First-principles data

1. AgBa₃O (C2/m): r2SCAN+rVV10 elastic constant (C11) 33.8 GPa, elastic constant (C12) 11.5 GPa, elastic constant (C13) 15.5 GPa, elastic constant (C22) 36.4 GPa, elastic constant (C23) 14.1 GPa, elastic constant (C33) 19.2 GPa
2. C2H6Br2S (P21/c): r2SCAN+rVV10 elastic constant (C46) -0.7 GPa
3. AlZr₃Hf₃Sb₂ (P6̄2m): r²SCAN elastic constant (C11) 215 GPa, elastic constant (C12) 83.6 GPa, elastic constant (C13) 82.9 GPa, elastic constant (C33) 150 GPa, elastic constant (C44) 72.6 GPa
4. Rb2Cd(SeO3)2 (R-3m): r²SCAN elastic constant (C11) 104 GPa, elastic constant (C12) 43.4 GPa, elastic constant (C13) 24.6 GPa, elastic constant (C33) 66.7 GPa, elastic constant (C44) 14.6 GPa, elastic constant (C14) -2.6 GPa
5. LiSi₂N₃ (Cmc2₁): r²SCAN elastic constant (C44) 146 GPa, elastic constant (C55) 113 GPa, elastic constant (C66) 116 GPa
6. NbZrO₄ (I4₁md): r²SCAN elastic constant (C11) 431 GPa, elastic constant (C12) 51.8 GPa, elastic constant (C13) 163 GPa, elastic constant (C33) 403 GPa, elastic constant (C44) 82.6 GPa, elastic constant (C66) 31.9 GPa
7. Sc4RhZn2In (R-3m): r²SCAN elastic constant (C11) 155 GPa, elastic constant (C12) 71.8 GPa, elastic constant (C13) 45.7 GPa, elastic constant (C33) 190 GPa, elastic constant (C44) 40.3 GPa, elastic constant (C14) -14.8 GPa
8. Ta₉O₂₅As (I4̄): r²SCAN elastic constant (C16) -69.6 GPa
9. NbPF₁₀ (P1̄): r2SCAN+rVV10 elastic constant (C24) -0.6 GPa, elastic constant (C25) 0.9 GPa, elastic constant (C26) 0.4 GPa, elastic constant (C34) 0.4 GPa, elastic constant (C35) -0.1 GPa, elastic constant (C36) -0.3 GPa
10. Ga₅Rh₆Hf (Cmmm): r²SCAN elastic constant (C11) 301 GPa, elastic constant (C12) 146 GPa, elastic constant (C13) 184 GPa, elastic constant (C22) 307 GPa, elastic constant (C23) 179 GPa, elastic constant (C33) 253 GPa
11. ZnBaP₂O₇ (P1̄): r²SCAN elastic constant (C24) 1.5 GPa, elastic constant (C25) 10.3 GPa, elastic constant (C26) -0.6 GPa, elastic constant (C34) -0.9 GPa, elastic constant (C35) -6.1 GPa, elastic constant (C36) 5.2 GPa
12. CdBeGe₂As₄ (I4̄): r²SCAN elastic constant (C11) 107 GPa, elastic constant (C12) 48.0 GPa, elastic constant (C13) 48.8 GPa, elastic constant (C33) 108 GPa, elastic constant (C44) 53.0 GPa, elastic constant (C66) 51.8 GPa
13. BaCa6Mg2 (C2/m): r²SCAN elastic constant (C46) 0.5 GPa
14. Y3InP (Pnma): r2SCAN+rVV10 elastic constant (C11) 82.3 GPa, elastic constant (C12) 50.7 GPa, elastic constant (C13) 41.5 GPa, elastic constant (C22) 109 GPa, elastic constant (C23) 39.2 GPa, elastic constant (C33) 130 GPa
15. Cu₂CaS₂ (P3̄m1): r²SCAN elastic constant (C11) 150 GPa, elastic constant (C12) 52.0 GPa, elastic constant (C13) 48.8 GPa, elastic constant (C33) 152 GPa, elastic constant (C44) 26.1 GPa, elastic constant (C14) 7.5 GPa
16. GaZnAgS₃ (Cm): r²SCAN elastic constant (C46) -8.3 GPa
17. C₂H₄CuN₈O₂ (P1̄): r2SCAN+rVV10 elastic constant (C11) 63.3 GPa, elastic constant (C12) 27.6 GPa, elastic constant (C13) 33.5 GPa, elastic constant (C22) 98.6 GPa, elastic constant (C23) 46.3 GPa, elastic constant (C33) 59.1 GPa
18. ordered GeTe₀.₂Se₀.₈ (C2/m): r²SCAN elastic constant (C44) 41.1 GPa, elastic constant (C55) 51.4 GPa, elastic constant (C66) 63.4 GPa, elastic constant (C15) -9.3 GPa, elastic constant (C25) -17.4 GPa, elastic constant (C35) 20.5 GPa
19. MgCa₂P₂ (Cmc2₁): r²SCAN elastic constant (C44) 34.7 GPa, elastic constant (C55) 44.1 GPa, elastic constant (C66) 39.6 GPa
20. Ga₃Ni₂Y₂ (C2/m): r²SCAN elastic constant (C46) -12.1 GPa
21. ZnCoLa₃ (C2/m): r²SCAN elastic constant (C44) 18.9 GPa, elastic constant (C55) 13.7 GPa, elastic constant (C66) 13.8 GPa, elastic constant (C15) -1.8 GPa, elastic constant (C25) -0.2 GPa, elastic constant (C35) -1.6 GPa
22. IrNiSrAs₂ (I4̄m2): r²SCAN elastic constant (C11) 151 GPa, elastic constant (C12) 51.5 GPa, elastic constant (C13) 67.7 GPa, elastic constant (C33) 93.7 GPa, elastic constant (C44) 27.1 GPa, elastic constant (C66) 40.4 GPa
23. TiZr₅ (Amm2): r²SCAN elastic constant (C11) 171 GPa, elastic constant (C12) 67.7 GPa, elastic constant (C13) 62.6 GPa, elastic constant (C22) 159 GPa, elastic constant (C23) 62.4 GPa, elastic constant (C33) 160 GPa
24. FeTiP₂O₈ (P1): r2SCAN+U elastic constant (C45) -9.3 GPa, elastic constant (C46) -2.5 GPa, elastic constant (C56) 4.4 GPa
25. SnMnCu₂SeS₃ (Cm): r²SCAN elastic constant (C44) 33.2 GPa, elastic constant (C55) 33.2 GPa, elastic constant (C66) 13.4 GPa, elastic constant (C15) -0.2 GPa, elastic constant (C25) 0.4 GPa, elastic constant (C35) 0.5 GPa
26. Y₂LaS₃ (Immm): r²SCAN elastic constant (C44) 22.1 GPa, elastic constant (C55) 98.2 GPa, elastic constant (C66) 26.5 GPa
27. La5Fe2B6 (R-3m): r²SCAN elastic constant (C11) 228 GPa, elastic constant (C12) 32.0 GPa, elastic constant (C13) 23.9 GPa, elastic constant (C33) 47.7 GPa, elastic constant (C44) 38.3 GPa, elastic constant (C14) 1.0 GPa
28. alpha-BeBr₂: r2SCAN+rVV10 elastic constant (C44) 7.7 GPa, elastic constant (C55) 4.7 GPa, elastic constant (C66) 9.5 GPa
29. TaNb5W2 (I4/mmm): r²SCAN elastic constant (C11) 258 GPa, elastic constant (C12) 206 GPa, elastic constant (C13) 157 GPa, elastic constant (C33) 295 GPa, elastic constant (C44) 31.6 GPa, elastic constant (C66) 60.6 GPa
30. ScAuSrTe₃ (P2₁/m): r2SCAN+rVV10 elastic constant (C46) -1.8 GPa
31. RuAgO₃ (R3̄): r²SCAN (remark: elastically unstable) elastic constant (C11) 204 GPa, elastic constant (C12) 114 GPa, elastic constant (C13) 79.4 GPa, elastic constant (C33) 111 GPa, elastic constant (C44) -1.3 GPa, elastic constant (C14) 6.0 GPa
32. Y6GaAs2Se3 (C2/m): r²SCAN elastic constant (C44) 75.2 GPa, elastic constant (C55) 43.9 GPa, elastic constant (C66) 38.7 GPa, elastic constant (C15) 14.8 GPa, elastic constant (C25) -8.8 GPa, elastic constant (C35) -5.8 GPa